crystal & system & theory & remark & result \\
\hline
Ia-3 phase of In$_2$O$_3$ in which tungsten substitutes for 6.25% of the indium atoms (1.9×10²¹ dopants per cm³) & ordered neutral dopants, site CN = 6 (O neighbors), undoped-host lattice (r2SCAN), site sym. 2, w/o SOC & DFT (r2SCAN) & not checked against measurements; another form is close in energy, and other methods may prefer it & Fermi level relative to the conduction band minimum 1.624 eV \\
InGaZnO$_4$ in the R3m structure with 2.78% F occupancy of the O positions (dopant density 1.4×10²¹ cm⁻³) & crystal with Ga and Zn in separate layers, periodic array of neutral dopants, site beside 1 Ga and 3 Zn, at the undoped r2SCAN lattice, site symmetry m, no spin-orbit coupling & TASK on r²SCAN geometries & not checked against measurements; another form is close in energy, and other methods may prefer it & electron Fermi energy (E$_F$ − E$_c$) with the donors replaced by host atoms and their electrons compensated by jellium 1.262 eV \\
P-substituted Si$_3$Ge (P-4m2 host, 6.25% P occupancy of the Ge sites, 7.5×10²⁰ dopants per cm³) & neutral dopants arranged periodically in an ordered alloy, fixed undoped r2SCAN cell, without spin-orbit interaction & DFT (r2SCAN) & not checked against measurements; the sampled k-points may miss some valleys & electron Fermi energy (E$_F$ − E$_c$) with the donors replaced by host atoms and their electrons compensated by jellium 0.397 eV \\
heavily doped SiGe (F-43m) with 3.12% substitution of Si by Sb ([Sb] = 7.3×10²⁰ cm⁻³) & neutral dopants arranged periodically in an ordered alloy, fixed undoped r2SCAN cell, without spin-orbit interaction & LAK on r²SCAN geometries & not checked against measurements & rigid-band Fermi level above the CBM of the pristine host at the same electron density 0.226 eV; rigid-band density of states at the Fermi level of the undoped host at the same electron concentration 5.1e+21 per eV per cm³ \\
tantalum-doped β-Ga$_2$O$_3$ (C2/m) at a doping level of 6.3×10²⁰ cm⁻³ (1.67% of the gallium sites) & charge-neutral periodic doping, site bonded to 6 oxygen atoms, cell fixed to the undoped r2SCAN lattice, no spin-orbit interaction & LAK on r²SCAN geometries & not checked against measurements & rigid-band Fermi level above the CBM of the pristine host at the same electron density 0.820 eV; rigid-band density of states at the Fermi level of the undoped host at the same electron concentration 1.4e+21 per eV per cm³ \\
Ge (Fd-3m) substitutionally doped with 1.4×10²¹ cm⁻³ Te (3.12 at.%) & regularly spaced neutral dopants, constrained to the pristine r2SCAN cell, no SO coupling, CBM assigned to the L point & HSE06 on r²SCAN geometries & not checked against measurements & rigid-band Fermi level above the CBM of the pristine host at the same electron density 0.668 eV; rigid-band density of states at the Fermi level of the undoped host at the same electron concentration 1.1e+22 per eV per cm³ \\
InGaZnO4 (R3m) with Ge on 11.1% of the In sites (1.4×10²¹ cm⁻³) & crystal with Ga and Zn in separate layers, periodic array of neutral dopants, at the undoped r2SCAN lattice, no spin-orbit coupling & HSE06 on r²SCAN geometries & not checked against measurements & Fermi level relative to the conduction band minimum 1.369 eV \\
GaAs (F-43m) with Se on 3.7% of the As sites (8.1×10²⁰ cm⁻³) & periodic array of neutral dopants, at the undoped r2SCAN lattice, no spin-orbit coupling & HSE06 on r²SCAN geometries & not checked against measurements; the sampled k-points may miss some valleys & electron Fermi energy (E$_F$ − E$_c$) with the donors replaced by host atoms and their electrons compensated by jellium 0.777 eV \\